Relaxed structures from a DFT study of these cases, among others:
- a bilayer of MoSiGeN4 (N-Ge-N-Mo-N-Si-N from the bottom) on WSi2N4 in AbBcBbA BaAcAaB stacking; sites lettered from the bottom, anions in capitals, strained to a common lattice
- a bilayer of MoSiGeN4 (N-Ge-N-Mo-N-Si-N from the bottom) on WSi2N4 in AbBcBbA CbBaBbC stacking; sites lettered from the bottom, anions in capitals, strained to a common lattice
- a bilayer of MoSiGeN4 (N-Ge-N-Mo-N-Si-N from the bottom) on WSi2N4 midway between AbBcBbA BaAcAaB and AbBcBbA CbBaBbC stacking; sites lettered from the bottom, anions in capitals, strained to a common lattice
- a bilayer of MoSiGeN4 (N-Ge-N-Mo-N-Si-N from the bottom) on WSi2N4 in AbBcBbA AcCbCcA stacking; sites lettered from the bottom, anions in capitals, strained to a common lattice
- a bilayer of MoSiGeN4 (N-Ge-N-Mo-N-Si-N from the bottom) on WSi2N4 sliding from AbBcBbA BaAcAaB to AbBcBbA CbBaBbC stacking; sites lettered from the bottom, anions in capitals, strained to a common lattice
- a bilayer of MoSiGeN4 (N-Ge-N-Mo-N-Si-N from the bottom) on WSi2N4 with its upper layer shifted 1/6 of the cell's long diagonal from AbBcBbA AcCbCcA stacking; sites lettered from the bottom, anions in capitals, strained to a common lattice
- a bilayer of MoSiGeN4 (N-Ge-N-Mo-N-Si-N from the bottom) on WSi2N4 with its upper layer shifted 5/12 of the cell's long diagonal from AbBcBbA AcCbCcA stacking; sites lettered from the bottom, anions in capitals, strained to a common lattice
- a bilayer of MoSiGeN4 (N-Ge-N-Mo-N-Si-N from the bottom) on WSi2N4 with its upper layer shifted 7/12 of the cell's long diagonal from AbBcBbA AcCbCcA stacking; sites lettered from the bottom, anions in capitals, strained to a common lattice

They can include metastable forms, forms that only their symmetry keeps from distorting, and reference structures, such as a clean host or a free molecule. Many lattices were held, and may come from another functional.

A free-standing sheet (1 Ge, 1 Mo, 8 N, 3 Si and 1 W atoms), relaxed in r2SCAN+rVV10:
14
Lattice="2.5264 -1.4586 0 2.5264 1.4586 0 0 0 32" pbc="T T F"
N 0 0 7.233
Si 1.684 0 7.716
N 1.684 0 9.452
W 3.369 0 10.7
N 1.684 0 11.949
Si 1.684 0 13.684
N 0 0 14.166
N 0 0 17.581
Ge 3.369 0 18.224
N 3.369 0 20.073
Mo 1.684 0 21.308
N 3.369 0 22.546
Si 3.369 0 24.282
N 0 0 24.767

A free-standing sheet (1 Ge, 1 Mo, 8 N, 3 Si and 1 W atoms), relaxed in r2SCAN+rVV10 with the layers' lateral shift held:
14
Lattice="2.5264 -1.4586 0 2.5264 1.4586 0 0 0 32" pbc="T T F"
N 0.011 0 7.365
Si 1.695 0 7.848
N 1.689 0 9.583
W 3.371 0 10.832
N 1.684 0 12.081
Si 1.67 0 13.816
N 5.037 0 14.297
N 0.864 0 17.451
Ge 4.231 0 18.092
N 4.208 0 19.942
Mo 2.521 0 21.176
N 4.203 0 22.414
Si 4.197 0 24.15
N 0.829 0 24.635

A free-standing sheet (1 Ge, 1 Mo, 8 N, 3 Si and 1 W atoms), relaxed in r2SCAN+rVV10:
14
Lattice="2.5264 -1.4586 0 2.5264 1.4586 0 0 0 32" pbc="T T F"
N 0 0 7.523
Si 1.684 0 8.006
N 1.684 0 9.742
W 3.369 0 10.991
N 1.684 0 12.239
Si 1.684 0 13.975
N 0 0 14.453
N 1.684 0 17.294
Ge 0 0 17.933
N 0 0 19.783
Mo 3.369 0 21.017
N 0 0 22.256
Si 0 0 23.992
N 1.684 0 24.477

A free-standing sheet (1 Ge, 1 Mo, 8 N, 3 Si and 1 W atoms), relaxed in r2SCAN+rVV10 with the layers' lateral shift held:
14
Lattice="2.5264 -1.4586 0 2.5264 1.4586 0 0 0 32" pbc="T T F"
N 5.045 0 7.491
Si 1.677 0 7.974
N 1.681 0 9.709
W 3.366 0 10.958
N 1.684 0 12.206
Si 1.695 0 13.941
N 0.011 0 14.421
N 2.091 0 17.327
Ge 0.407 0 17.967
N 0.423 0 19.816
Mo 3.793 0 21.05
N 0.426 0 22.289
Si 0.43 0 24.025
N 2.114 0 24.509

A free-standing sheet (1 Ge, 1 Mo, 8 N, 3 Si and 1 W atoms), relaxed in r2SCAN+rVV10 with the layers' lateral shift held:
14
Lattice="2.5264 -1.4586 0 2.5264 1.4586 0 0 0 32" pbc="T T F"
N 5.048 0 7.432
Si 1.68 0 7.915
N 1.682 0 9.65
W 3.367 0 10.899
N 1.684 0 12.148
Si 1.691 0 13.883
N 0.007 0 14.364
N 2.518 0 17.383
Ge 0.833 0 18.025
N 0.844 0 19.874
Mo 4.213 0 21.109
N 0.845 0 22.348
Si 0.847 0 24.084
N 2.532 0 24.569

A free-standing sheet (1 Ge, 1 Mo, 8 N, 3 Si and 1 W atoms), relaxed in r2SCAN+rVV10 with the layers' lateral shift held:
14
Lattice="2.5264 -1.4586 0 2.5264 1.4586 0 0 0 32" pbc="T T F"
N 0 0 7.417
Si 1.684 0 7.9
N 1.684 0 9.635
W 3.368 0 10.884
N 1.684 0 12.133
Si 1.685 0 13.868
N 0 0 14.35
N 2.947 0 17.398
Ge 1.262 0 18.04
N 1.264 0 19.89
Mo 4.632 0 21.124
N 1.264 0 22.362
Si 1.264 0 24.098
N 2.948 0 24.583

A free-standing sheet (1 Ge, 1 Mo, 8 N, 3 Si and 1 W atoms), relaxed in r2SCAN+rVV10:
14
Lattice="2.5264 -1.4586 0 2.5264 1.4586 0 0 0 32" pbc="T T F"
N 0 0 7.423
Si 1.684 0 7.906
N 1.684 0 9.641
W 3.369 0 10.89
N 1.684 0 12.139
Si 1.684 0 13.874
N 0 0 14.356
N 3.369 0 17.391
Ge 1.684 0 18.034
N 1.684 0 19.884
Mo 0 0 21.118
N 1.684 0 22.357
Si 1.684 0 24.093
N 3.369 0 24.577

A free-standing sheet (1 Ge, 1 Mo, 8 N, 3 Si and 1 W atoms), relaxed in r2SCAN+rVV10 with the layers' lateral shift held:
14
Lattice="2.5264 -1.4586 0 2.5264 1.4586 0 0 0 32" pbc="T T F"
N 5.047 0 7.332
Si 1.678 0 7.814
N 1.682 0 9.55
W 3.367 0 10.799
N 1.684 0 12.047
Si 1.692 0 13.783
N 0.009 0 14.264
N 4.199 0 17.483
Ge 2.516 0 18.126
N 2.528 0 19.975
Mo 0.845 0 21.209
N 2.53 0 22.448
Si 2.533 0 24.184
N 4.218 0 24.669

A free-standing sheet (1 Ge, 1 Mo, 8 N, 3 Si and 1 W atoms), relaxed in rev-vdW-DF2:
14
Lattice="2.538 -1.4653 0 2.538 1.4653 0 0 0 32" pbc="T T F"
N 0 0 7.19
Si 1.692 0 7.678
N 1.692 0 9.424
W 3.384 0 10.674
N 1.692 0 11.923
Si 1.692 0 13.669
N 0 0 14.157
N 0 0 17.581
Ge 3.384 0 18.239
N 3.384 0 20.102
Mo 1.692 0 21.336
N 3.384 0 22.573
Si 3.384 0 24.32
N 0 0 24.811

A free-standing sheet (1 Ge, 1 Mo, 8 N, 3 Si and 1 W atoms), relaxed in rev-vdW-DF2 with the layers' lateral shift held:
14
Lattice="2.538 -1.4653 0 2.538 1.4653 0 0 0 32" pbc="T T F"
N 0.01 0 7.311
Si 1.702 0 7.8
N 1.696 0 9.546
W 3.386 0 10.795
N 1.692 0 12.044
Si 1.679 0 13.79
N 5.062 0 14.278
N 0.867 0 17.46
Ge 4.25 0 18.118
N 4.227 0 19.981
Mo 2.533 0 21.214
N 4.223 0 22.452
Si 4.217 0 24.198
N 0.833 0 24.689

A free-standing sheet (1 Ge, 1 Mo, 8 N, 3 Si and 1 W atoms), relaxed in rev-vdW-DF2:
14
Lattice="2.538 -1.4653 0 2.538 1.4653 0 0 0 32" pbc="T T F"
N 0 0 7.476
Si 1.692 0 7.965
N 1.692 0 9.711
W 3.384 0 10.96
N 1.692 0 12.209
Si 1.692 0 13.955
N 0 0 14.441
N 1.692 0 17.297
Ge 0 0 17.953
N 0 0 19.815
Mo 3.384 0 21.049
N 0 0 22.286
Si 0 0 24.033
N 1.692 0 24.524

A free-standing sheet (1 Ge, 1 Mo, 8 N, 3 Si and 1 W atoms), relaxed in rev-vdW-DF2 with the layers' lateral shift held:
14
Lattice="2.538 -1.4653 0 2.538 1.4653 0 0 0 32" pbc="T T F"
N 5.069 0 7.439
Si 1.685 0 7.928
N 1.689 0 9.674
W 3.382 0 10.923
N 1.692 0 12.172
Si 1.702 0 13.918
N 0.01 0 14.405
N 2.099 0 17.334
Ge 0.408 0 17.99
N 0.425 0 19.853
Mo 3.811 0 21.086
N 0.428 0 22.324
Si 0.433 0 24.07
N 2.125 0 24.561

A free-standing sheet (1 Ge, 1 Mo, 8 N, 3 Si and 1 W atoms), relaxed in rev-vdW-DF2 with the layers' lateral shift held:
14
Lattice="2.538 -1.4653 0 2.538 1.4653 0 0 0 32" pbc="T T F"
N 5.071 0 7.383
Si 1.687 0 7.872
N 1.69 0 9.618
W 3.383 0 10.868
N 1.692 0 12.117
Si 1.698 0 13.863
N 0.007 0 14.351
N 2.528 0 17.387
Ge 0.836 0 18.045
N 0.848 0 19.908
Mo 4.233 0 21.142
N 0.85 0 22.379
Si 0.852 0 24.126
N 2.544 0 24.617

A free-standing sheet (1 Ge, 1 Mo, 8 N, 3 Si and 1 W atoms), relaxed in rev-vdW-DF2 with the layers' lateral shift held:
14
Lattice="2.538 -1.4653 0 2.538 1.4653 0 0 0 32" pbc="T T F"
N -0.001 0 7.367
Si 1.691 0 7.856
N 1.692 0 9.602
W 3.384 0 10.851
N 1.692 0 12.1
Si 1.693 0 13.846
N 0.001 0 14.335
N 2.96 0 17.403
Ge 1.267 0 18.062
N 1.269 0 19.925
Mo 4.653 0 21.158
N 1.27 0 22.396
Si 1.27 0 24.142
N 2.962 0 24.633

A free-standing sheet (1 Ge, 1 Mo, 8 N, 3 Si and 1 W atoms), relaxed in rev-vdW-DF2:
14
Lattice="2.538 -1.4653 0 2.538 1.4653 0 0 0 32" pbc="T T F"
N 0 0 7.373
Si 1.692 0 7.862
N 1.692 0 9.608
W 3.384 0 10.858
N 1.692 0 12.107
Si 1.692 0 13.853
N 0 0 14.342
N 3.384 0 17.396
Ge 1.692 0 18.055
N 1.692 0 19.918
Mo 0 0 21.152
N 1.692 0 22.389
Si 1.692 0 24.136
N 3.384 0 24.627

A free-standing sheet (1 Ge, 1 Mo, 8 N, 3 Si and 1 W atoms), relaxed in rev-vdW-DF2 with the layers' lateral shift held:
14
Lattice="2.538 -1.4653 0 2.538 1.4653 0 0 0 32" pbc="T T F"
N 5.071 0 7.283
Si 1.687 0 7.772
N 1.69 0 9.518
W 3.383 0 10.767
N 1.692 0 12.016
Si 1.699 0 13.762
N 0.008 0 14.251
N 4.218 0 17.487
Ge 2.527 0 18.146
N 2.539 0 20.009
Mo 0.849 0 21.242
N 2.542 0 22.48
Si 2.545 0 24.226
N 4.237 0 24.717

A free-standing sheet (1 Ge, 1 Mo, 8 N, 3 Si and 1 W atoms), relaxed in optB86b-vdW:
14
Lattice="2.5371 -1.4648 0 2.5371 1.4648 0 0 0 32" pbc="T T F"
N 0 0 7.194
Si 1.691 0 7.685
N 1.691 0 9.432
W 3.383 0 10.681
N 1.691 0 11.931
Si 1.691 0 13.677
N 0 0 14.169
N 0 0 17.572
Ge 3.383 0 18.233
N 3.383 0 20.095
Mo 1.691 0 21.328
N 3.383 0 22.566
Si 3.383 0 24.313
N 0 0 24.806

A free-standing sheet (1 Ge, 1 Mo, 8 N, 3 Si and 1 W atoms), relaxed in optB86b-vdW with the layers' lateral shift held:
14
Lattice="2.5371 -1.4648 0 2.5371 1.4648 0 0 0 32" pbc="T T F"
N 0.01 0 7.315
Si 1.702 0 7.806
N 1.696 0 9.553
W 3.385 0 10.802
N 1.692 0 12.052
Si 1.678 0 13.798
N 5.059 0 14.289
N 0.868 0 17.452
Ge 4.249 0 18.112
N 4.226 0 19.973
Mo 2.532 0 21.207
N 4.221 0 22.445
Si 4.215 0 24.192
N 0.832 0 24.685

A free-standing sheet (1 Ge, 1 Mo, 8 N, 3 Si and 1 W atoms), relaxed in optB86b-vdW:
14
Lattice="2.5371 -1.4648 0 2.5371 1.4648 0 0 0 32" pbc="T T F"
N 0 0 7.476
Si 1.691 0 7.968
N 1.691 0 9.714
W 3.383 0 10.964
N 1.691 0 12.214
Si 1.691 0 13.96
N 0 0 14.448
N 1.691 0 17.293
Ge 0 0 17.95
N 0 0 19.812
Mo 3.383 0 21.045
N 0 0 22.283
Si 0 0 24.03
N 1.691 0 24.524

A free-standing sheet (1 Ge, 1 Mo, 8 N, 3 Si and 1 W atoms), relaxed in optB86b-vdW with the layers' lateral shift held:
14
Lattice="2.5371 -1.4648 0 2.5371 1.4648 0 0 0 32" pbc="T T F"
N 5.067 0 7.439
Si 1.684 0 7.931
N 1.688 0 9.677
W 3.381 0 10.927
N 1.691 0 12.176
Si 1.701 0 13.923
N 0.011 0 14.412
N 2.098 0 17.329
Ge 0.407 0 17.987
N 0.425 0 19.849
Mo 3.81 0 21.082
N 0.428 0 22.32
Si 0.433 0 24.067
N 2.124 0 24.561

A free-standing sheet (1 Ge, 1 Mo, 8 N, 3 Si and 1 W atoms), relaxed in optB86b-vdW with the layers' lateral shift held:
14
Lattice="2.5371 -1.4648 0 2.5371 1.4648 0 0 0 32" pbc="T T F"
N 5.069 0 7.384
Si 1.687 0 7.876
N 1.689 0 9.622
W 3.381 0 10.872
N 1.691 0 12.121
Si 1.698 0 13.867
N 0.007 0 14.358
N 2.527 0 17.383
Ge 0.835 0 18.042
N 0.847 0 19.904
Mo 4.231 0 21.138
N 0.849 0 22.375
Si 0.852 0 24.122
N 2.543 0 24.616

A free-standing sheet (1 Ge, 1 Mo, 8 N, 3 Si and 1 W atoms), relaxed in optB86b-vdW with the layers' lateral shift held:
14
Lattice="2.5371 -1.4648 0 2.5371 1.4648 0 0 0 32" pbc="T T F"
N 0 0 7.37
Si 1.691 0 7.861
N 1.691 0 9.608
W 3.383 0 10.857
N 1.691 0 12.107
Si 1.692 0 13.853
N 0.001 0 14.345
N 2.959 0 17.396
Ge 1.267 0 18.057
N 1.269 0 19.918
Mo 4.652 0 21.152
N 1.269 0 22.39
Si 1.269 0 24.137
N 2.961 0 24.63

A free-standing sheet (1 Ge, 1 Mo, 8 N, 3 Si and 1 W atoms), relaxed in optB86b-vdW:
14
Lattice="2.5371 -1.4648 0 2.5371 1.4648 0 0 0 32" pbc="T T F"
N 0 0 7.376
Si 1.691 0 7.867
N 1.691 0 9.614
W 3.383 0 10.863
N 1.691 0 12.113
Si 1.691 0 13.859
N 0 0 14.351
N 3.383 0 17.39
Ge 1.691 0 18.051
N 1.691 0 19.913
Mo 0 0 21.146
N 1.691 0 22.384
Si 1.691 0 24.131
N 3.383 0 24.624

A free-standing sheet (1 Ge, 1 Mo, 8 N, 3 Si and 1 W atoms), relaxed in optB86b-vdW with the layers' lateral shift held:
14
Lattice="2.5371 -1.4648 0 2.5371 1.4648 0 0 0 32" pbc="T T F"
N 5.068 0 7.286
Si 1.686 0 7.778
N 1.689 0 9.524
W 3.381 0 10.774
N 1.691 0 12.023
Si 1.698 0 13.769
N 0.008 0 14.261
N 4.216 0 17.48
Ge 2.526 0 18.14
N 2.538 0 20.002
Mo 0.849 0 21.236
N 2.541 0 22.474
Si 2.545 0 24.221
N 4.236 0 24.714

A free-standing sheet (1 Ge, 1 Mo, 8 N, 3 Si and 1 W atoms), relaxed in LDA:
14
Lattice="2.5158 -1.4525 0 2.5158 1.4525 0 0 0 32" pbc="T T F"
N 0 0 7.2
Si 1.677 0 7.683
N 1.677 0 9.416
W 3.354 0 10.651
N 1.677 0 11.887
Si 1.677 0 13.62
N 0 0 14.102
N 0 0 17.655
Ge 3.354 0 18.296
N 3.354 0 20.14
Mo 1.677 0 21.36
N 3.354 0 22.582
Si 3.354 0 24.316
N 0 0 24.8

A free-standing sheet (1 Ge, 1 Mo, 8 N, 3 Si and 1 W atoms), relaxed in LDA with the layers' lateral shift held:
14
Lattice="2.5158 -1.4525 0 2.5158 1.4525 0 0 0 32" pbc="T T F"
N 0.008 0 7.364
Si 1.685 0 7.846
N 1.681 0 9.579
W 3.356 0 10.815
N 1.677 0 12.05
Si 1.668 0 13.784
N 5.021 0 14.265
N 0.855 0 17.493
Ge 4.209 0 18.133
N 4.191 0 19.977
Mo 2.512 0 21.196
N 4.187 0 22.418
Si 4.183 0 24.152
N 0.828 0 24.636

A free-standing sheet (1 Ge, 1 Mo, 8 N, 3 Si and 1 W atoms), relaxed in LDA:
14
Lattice="2.5158 -1.4525 0 2.5158 1.4525 0 0 0 32" pbc="T T F"
N 0 0 7.581
Si 1.677 0 8.063
N 1.677 0 9.796
W 3.354 0 11.032
N 1.677 0 12.267
Si 1.677 0 14.001
N 0 0 14.479
N 1.677 0 17.279
Ge 0 0 17.916
N 0 0 19.76
Mo 3.354 0 20.979
N 0 0 22.201
Si 0 0 23.935
N 1.677 0 24.419

A free-standing sheet (1 Ge, 1 Mo, 8 N, 3 Si and 1 W atoms), relaxed in LDA with the layers' lateral shift held:
14
Lattice="2.5158 -1.4525 0 2.5158 1.4525 0 0 0 32" pbc="T T F"
N 5.024 0 7.532
Si 1.669 0 8.015
N 1.674 0 9.748
W 3.352 0 10.983
N 1.677 0 12.219
Si 1.688 0 13.952
N 0.011 0 14.432
N 2.08 0 17.326
Ge 0.403 0 17.964
N 0.422 0 19.808
Mo 3.778 0 21.028
N 0.425 0 22.25
Si 0.429 0 23.984
N 2.107 0 24.468

A free-standing sheet (1 Ge, 1 Mo, 8 N, 3 Si and 1 W atoms), relaxed in LDA with the layers' lateral shift held:
14
Lattice="2.5158 -1.4525 0 2.5158 1.4525 0 0 0 32" pbc="T T F"
N 5.027 0 7.456
Si 1.672 0 7.938
N 1.675 0 9.672
W 3.353 0 10.907
N 1.677 0 12.143
Si 1.684 0 13.876
N 0.007 0 14.357
N 2.505 0 17.4
Ge 0.828 0 18.041
N 0.84 0 19.885
Mo 4.196 0 21.104
N 0.842 0 22.326
Si 0.845 0 24.06
N 2.522 0 24.544

A free-standing sheet (1 Ge, 1 Mo, 8 N, 3 Si and 1 W atoms), relaxed in LDA with the layers' lateral shift held:
14
Lattice="2.5158 -1.4525 0 2.5158 1.4525 0 0 0 32" pbc="T T F"
N 5.031 0 7.423
Si 1.676 0 7.905
N 1.677 0 9.639
W 3.354 0 10.874
N 1.677 0 12.11
Si 1.679 0 13.843
N 0.001 0 14.325
N 2.933 0 17.433
Ge 1.256 0 18.074
N 1.258 0 19.918
Mo 4.613 0 21.137
N 1.259 0 22.359
Si 1.259 0 24.093
N 2.936 0 24.577

A free-standing sheet (1 Ge, 1 Mo, 8 N, 3 Si and 1 W atoms), relaxed in LDA:
14
Lattice="2.5158 -1.4525 0 2.5158 1.4525 0 0 0 32" pbc="T T F"
N 0 0 7.428
Si 1.677 0 7.91
N 1.677 0 9.644
W 3.354 0 10.879
N 1.677 0 12.115
Si 1.677 0 13.848
N 0 0 14.33
N 3.354 0 17.427
Ge 1.677 0 18.069
N 1.677 0 19.913
Mo 0 0 21.132
N 1.677 0 22.354
Si 1.677 0 24.088
N 3.354 0 24.572

A free-standing sheet (1 Ge, 1 Mo, 8 N, 3 Si and 1 W atoms), relaxed in LDA with the layers' lateral shift held:
14
Lattice="2.5158 -1.4525 0 2.5158 1.4525 0 0 0 32" pbc="T T F"
N 5.028 0 7.321
Si 1.674 0 7.803
N 1.676 0 9.536
W 3.354 0 10.772
N 1.677 0 12.007
Si 1.681 0 13.741
N 0.005 0 14.222
N 4.186 0 17.535
Ge 2.509 0 18.176
N 2.517 0 20.02
Mo 0.84 0 21.239
N 2.518 0 22.462
Si 2.52 0 24.196
N 4.198 0 24.679

A free-standing sheet (1 Ge, 1 Mo, 8 N, 3 Si and 1 W atoms), relaxed in r2SCAN+rVV10 with the layers' lateral shift held:
14
Lattice="2.5264 -1.4586 0 2.5264 1.4586 0 0 0 32" pbc="T T F"
N 2.523 1.45 7.411
Si 1.68 -0.009 7.894
N 1.682 -0.004 9.629
W 3.367 -0.002 10.878
N 1.684 0 12.126
Si 1.69 0.011 13.861
N 2.532 -1.446 14.342
N 2.519 0.348 17.405
Ge 0.834 0.349 18.046
N 0.843 0.367 19.896
Mo 4.213 0.369 21.13
N 0.845 0.37 22.368
Si 0.847 0.375 24.104
N 2.531 0.375 24.589
